r2SCAN meta-GGA predicts that the (221) face of CaNi3Al2 (space group Cmmm, no. 65) (no spin) has a surface energy per unit area of 1.5 J/m^2.